Calculated properties

Compound & Space group & Method & Calculated energy gap [eV] & experiment \\
\hline
PuSbI6 & C2, No. 5 & HSE06 hybrid DFT & 2.62 & - \\
CsLaMnTe3 & Cmcm & HSE06 hybrid DFT & 2.35 & - \\
C6H8N2O2 & P-1, No. 2 & HSE06 hybrid DFT & 4.50 & - \\
AgVO2F2 & P21/m & HSE06 hybrid DFT & 2.56 & - \\
CsK2UF8 & I4/mmm, No. 139 & HSE06 hybrid DFT & 3.41 & - \\
Cs3La2AcS6 & C2/m & r²SCAN+rVV10 & 2.82 & - \\
AuIn2Te & Pmn2_1, No. 31 & HSE06 hybrid DFT & 0.00 & - \\
C12H9AgN4O3 & P-1, No. 2 & HSE06 hybrid DFT & 3.48 & - \\
Sc & Fm-3m & r2SCAN meta-GGA & 0.00 & Sc (phase not stated): band gap 0 eV (metallic, no gap) \\
CaCe2Br6 & C2/m, No. 12 & HSE06 hybrid DFT & 0.82 & - \\
Tl2BaCeF8 & Pmmm & HSE06 hybrid DFT & 2.12 & - \\
RbGd(SO4)2·H2O & P21/c & HSE06 hybrid DFT & 7.40 & - \\
RbBr2Cl4 & I-42d & HSE06 hybrid DFT & 0.00 & - \\
CuCr4TiSe8 & F-43m & HSE06 hybrid DFT & 0.85 & - \\
Sn2VF8 & C2/m, No. 12 & HSE06 hybrid DFT & 2.77 & - \\
RbH3As4O12 & P1, No. 1 & HSE06 hybrid DFT & 5.16 & - \\